- amorphous In-Zn-O with In:Zn = 5:1, In atom (neighbours O at 2.05, 2.13, 2.15, 2.20, 2.30 and 2.34 Å; nearest metal In at 3.06 Å), quenched structure 5, no defects: HSE06 ΔSCF on r²SCAN geometries (remark: not checked against measurements; a learned potential made the glass) In 3d core-level binding energy shift relative to the In average in the defect-free film 0.03 eV
- bixbyite-In2O3(001)/a-Al2O3 heterostructure, In atom (bonded to 5 O at 2.08 to 2.26 Å; 2.7 Å from the defect's centre; 0.8 Å into the bixbyite In2O3 from the interface) at an O vacancy with added F (charge +1; 1.4 Å into the amorphous Al2O3 from the interface) in a stack: PBEsol ΔSCF on HSE06 geometries (remark: atoms' shifts narrowly missed their lab check; one small model of the interface) core-level In 3d binding-energy shift (relative to the mean line inside the bixbyite In2O3 without the defect) 0.71 eV, initial-state part of the In 3d shift (relative to the mean line inside the bixbyite In2O3 without the defect) 0.60 eV, final-state (screening) part of the In 3d shift (relative to the mean line inside the bixbyite In2O3 without the defect) 0.11 eV
- amorphous indium gallium zinc oxide with an atomic ratio of In:Ga:Zn = 3:1:1, In atom (neighbours O at 2.12, 2.17, 2.17, 2.21 and 2.36 Å; H at 1.92 Å; nearest metal In at 3.14 Å; 1.92 Å from the defect) at an O vacancy holding one H (charge +1; as H on metal; the missing O was bonded to 3 In and 1 Zn; nearest metals In at 2.1 Å, In at 2.2 Å, Zn at 2.6 Å, In at 2.7 Å and Zn at 2.9 Å): LAK ΔSCF on r²SCAN geometries (remark: not checked against measurements; a learned potential made the glass; without the cell's charged background, about 0.2 eV higher per unit of positive charge) In 3d core-level binding energy shift relative to the In average in the defect-free film 0.09 eV
- amorphous In-Ga-Zn oxide (In:Ga:Zn = 4:1:1), nearest metal to an H on metal at an O vacancy holding two H (charge 0): LAK ΔSCF on r²SCAN geometries (remark: not checked against measurements; a learned potential made the glass; some sites include a lasting rearrangement of the glass) In 3d BE shift vs. the defect-free film's In mean (average of 10 In sites) 0.00 eV, minimum In 3d core-level shift (CLS) across 10 In sites, referenced to the mean In binding energy in the defect-free film -0.55 eV, In 3d BE shift vs. the defect-free film's In mean (highest of 10 sites occupied by In) 0.35 eV, intersite spread in the chemical shift of the In 3d photoelectron binding energy (1σ, restricted to the 10 sites where that atom is In) 0.26 eV, relative In 3d binding energy (In mean in the defect-free film set to zero), mean across the 4 sites with 4 O + 1 H coordination 0.11 eV, relative In 3d binding energy (In mean in the defect-free film set to zero), mean across the 5 sites with 5 O + 1 H coordination -0.08 eV
- amorphous In-Zn-O with In:Zn = 2:1, In atom (neighbours O at 2.03, 2.09, 2.13, 2.29 and 2.35 Å; nearest metal In at 3.13 Å; 2.31 Å from the defect) at an O vacancy (charge +2; the missing O was bonded to 3 In; nearest metals In at 2.0 Å, In at 2.3 Å, Zn at 3.3 Å, In at 3.3 Å and In at 3.6 Å): LAK ΔSCF on r²SCAN geometries (remark: not checked against measurements; a learned potential made the glass; the structure isn't a minimum in HSE06; includes a lasting rearrangement of the glass; without the cell's charged background, about 0.2 eV higher per unit of positive charge) In 3d core-level binding energy shift relative to the In average in the defect-free film 0.17 eV
- zincblende InP, phosphorus–phosphorus defect pair (PIn–PIn), charge -2, atom: In with 4 P at 2.51 to 2.60 Å, 4.1 Å from the defect: r²SCAN ΔSCF (remark: such values missed their lab check, which had only other elements; one k-point can split like atoms by about 0.3 eV) binding-energy shift of the In 3d photoemission peak from its position in the defect-free material -0.62 eV, initial-state contribution to the In 3d core-level shift relative to the perfect crystal -0.58 eV, core-hole screening component of the indium 3d XPS chemical shift vs. the defect-free crystal -0.04 eV
- amorphous In-Ga-O with In:Ga = 2:1, In atom (neighbours O at 2.10, 2.11, 2.17, 2.43, 2.44 and 2.55 Å; H at 1.96 Å; nearest metal Ga at 3.20 Å; 1.96 Å from the defect) at interstitial H (charge -1; as H on metal; nearest metals In at 2.0 Å, In at 2.0 Å, Ga at 3.0 Å, Ga at 3.2 Å and In at 3.5 Å): r²SCAN ΔSCF (remark: not checked against measurements; a learned potential made the glass; usually not the lowest form at this charge; includes a lasting rearrangement of the glass; without the cell's charged background, about 0.2 eV higher per unit of positive charge) In 3d core-level binding energy shift relative to the In average in the defect-free film -0.17 eV
- amorphous In-Zn-O with In:Zn = 1:5, In atom (neighbours O at 2.13, 2.14, 2.15, 2.16, 2.21 and 2.29 Å; nearest metal Zn at 3.04 Å), quenched structure 5, no defects: LAK ΔSCF on r²SCAN geometries (remark: not checked against measurements; a learned potential made the glass) In 3d core-level binding energy shift relative to the In average in the defect-free film -0.39 eV
- amorphous indium gallium zinc oxide with an atomic ratio of In:Ga:Zn = 4:2:3, In atom (neighbours O at 2.09, 2.19, 2.20 and 2.30 Å; H at 1.76 Å; nearest metal Ga at 3.18 Å; 1.76 Å from the defect) at an O vacancy holding one H (charge -1; as H on metal; the missing O was bonded to 1 In, 1 Ga and 2 Zn; nearest metals Ga at 1.7 Å, Zn at 1.9 Å, Zn at 1.9 Å, In at 2.6 Å and Ga at 3.2 Å): LAK ΔSCF on r²SCAN geometries (remark: not checked against measurements; a learned potential made the glass; metals trap two of the electrons, and in HSE06 such forms are almost never as stable as charge +1; without the cell's charged background, about 0.2 eV higher per unit of positive charge) In 3d core-level binding energy shift relative to the In average in the defect-free film 0.08 eV
- amorphous indium gallium zinc oxide with an atomic ratio of In:Ga:Zn = 1:4:1, In atom (with a share of the trapped electrons; neighbours O at 2.03, 2.13 and 2.16 Å; nearest metal Ga at 2.59 Å; 4.21 Å from the defect) at interstitial H (charge -1; as a hydroxyl; nearest metals Ga at 2.5 Å, Zn at 2.5 Å, Ga at 2.5 Å, Ga at 2.5 Å and Ga at 2.7 Å): r²SCAN ΔSCF (remark: not checked against measurements; a learned potential made the glass; metals trap two of the electrons, and in HSE06 such forms are almost never as stable as charge +1; includes a lasting rearrangement of the glass; without the cell's charged background, about 0.2 eV higher per unit of positive charge) In 3d core-level binding energy shift relative to the In average in the defect-free film -0.18 eV
- amorphous HfO2 on amorphous In3GaZn2O8, In atom (bonded to 5 O at 2.05 to 2.25 Å; 2.4 Å from the defect's centre; 4.4 Å into the amorphous In3GaZn2O8 from the interface) at interstitial H (charge +1; 6.2 Å into the amorphous In3GaZn2O8 from the interface) in a stack: PBEsol ΔSCF on HSE06 geometries (remark: atoms' shifts narrowly missed their lab check; one small model of the interface) ΔEB(In 3d) relative to the same atom in the defect-free system 0.32 eV, initial-state term of ΔEB(In 3d) relative to the same atom in the defect-free model 0.36 eV, In 3d ΔBE, final-state part (with defect minus without, same atom) -0.04 eV
- amorphous indium gallium zinc oxide with an atomic ratio of In:Ga:Zn = 2:1:1, In atom (with a share of the trapped electrons; neighbours O at 2.13, 2.18, 2.23 and 2.28 Å; H at 2.10 Å; nearest metal In at 3.02 Å; 1.98 Å from the defect) at an O vacancy holding one H (charge -1; as H on metal; the missing O was bonded to 2 In and 1 Ga; nearest metals In at 2.0 Å, In at 2.1 Å, Ga at 2.1 Å, Zn at 2.7 Å and Zn at 3.2 Å): r²SCAN ΔSCF (remark: not checked against measurements; a learned potential made the glass; it may ionize in a larger cell; metals trap two of the electrons, and in HSE06 such forms are almost never as stable as charge +1; without the cell's charged background, about 0.2 eV higher per unit of positive charge) In 3d core-level binding energy shift relative to the In average in the defect-free film -0.31 eV
- amorphous-phase In2O3, In atom (neighbours O at 2.11, 2.13, 2.15, 2.19, 2.20 and 2.20 Å; nearest metal In at 3.18 Å; 2.55 Å from the defect) at interstitial H (charge +1; as a hydroxyl; nearest metals In at 2.5 Å, In at 2.6 Å, In at 2.6 Å, In at 3.0 Å and In at 3.4 Å): LAK ΔSCF on r²SCAN geometries (remark: not checked against measurements; a learned potential made the glass; without the cell's charged background, about 0.2 eV higher per unit of positive charge) In 3d core-level binding energy shift relative to the In average in the defect-free film 0.24 eV
- amorphous-phase InGaZnO4, nearest metal to an H on metal at an O vacancy holding one H (charge -1; with two electrons trapped on metals): r²SCAN ΔSCF (remark: not checked against measurements; a learned potential made the glass; without the cell's charged background, about 0.2 eV higher per unit of positive charge; most sites may ionize in a larger cell; some sites include a lasting rearrangement of the glass; most sites are probably less stable than at charge +1) In 3d BE shift vs. the defect-free film's In mean (average of 16 In sites) -0.18 eV, minimum In 3d core-level shift (CLS) across 16 In sites, referenced to the mean In binding energy in the defect-free film -0.60 eV, In 3d BE shift vs. the defect-free film's In mean (highest of 16 sites occupied by In) 0.34 eV, relative In 3d binding energy (In mean in the defect-free film set to zero), mean across the 7 sites with 4 O + 1 H coordination -0.14 eV, relative In 3d binding energy (In mean in the defect-free film set to zero), mean across the 7 sites with 5 O + 1 H coordination -0.27 eV
- a-Al2O3/a-InGaZn4O7 stack, In atom (bonded to 6 O at 2.15 to 2.41 Å; bonded to the added O; 0.6 Å into the amorphous InGaZn4O7 from the interface) at interstitial O (charge 0; 2.5 Å into the amorphous InGaZn4O7 from the interface) in a stack: r²SCAN ΔSCF on HSE06 geometries (remark: atoms' shifts narrowly missed their lab check; one small model of the interface; includes a wider rearrangement of the stack; atoms move off their sites) ΔBE(In 3d) vs. the interior mean of defect-free amorphous InGaZn4O7 0.35 eV
- amorphous In-Zn-O with In:Zn = 1:1, In atom (neighbours O at 2.06, 2.09, 2.16, 2.17 and 2.31 Å; nearest metal Zn at 3.04 Å), quenched structure 5, no defects: LAK ΔSCF on r²SCAN geometries (remark: not checked against measurements; a learned potential made the glass) In 3d core-level binding energy shift relative to the In average in the defect-free film -0.13 eV